First-principles data

Compound & Symmetry & System & Method & Outward relaxation of surface Ag atoms relative to the slab center [Å] \\
\hline
AgCuIn2S4 & I-42m & (103) surface, ending in half a plane of Ag over S & r2SCAN & -0.82 \\